First-principles data

GeH4 [R-3m] was studied in r2SCAN+rVV10, where its enthalpy of formation equals 0.30 eV per atom.

TlHgO2Cl [#12] was studied in HSE06, where its enthalpy of formation equals -0.48 eV per atom.

HfBr2F2 [P4/mmm] was studied in r2SCAN+rVV10, where its enthalpy of formation equals -2.74 eV per atom.

Within r2SCAN+U, SnMoF6 [#148] is found to have an enthalpy of formation of -2.57 eV per atom.

Within r²SCAN, HfNi3Au2 [#9] (treated as non-magnetic) is found to have an enthalpy of formation of -0.34 eV per atom.

Within r²SCAN, LiScGe2O6 [Pmn21] is found to have an enthalpy of formation of -2.35 eV per atom.

V4AlGeC2 [#187] was studied in r²SCAN, where its enthalpy of formation equals -0.56 eV per atom.

NaV2F6 [#85] was studied in PBE+U, where its enthalpy of formation equals -3.12 eV per atom.

Within r2SCAN+rVV10, RhPtAg2Cd4 [#123] is found to have an enthalpy of formation of -0.20 eV per atom.

Within r²SCAN, CuAl2-type Ta2Ni [I4/mcm] is found to have an enthalpy of formation of -0.25 eV per atom.

MnCoGa2 [P42/mnm] was studied in r²SCAN, where its enthalpy of formation equals -0.16 eV per atom.

Within r2SCAN+D4, zabuyelite (lithium carbonate) is found to have an enthalpy of formation of -2.05 eV per atom. Experimentally, it has a formation enthalpy of -1215.9 kJ/mol (298 K).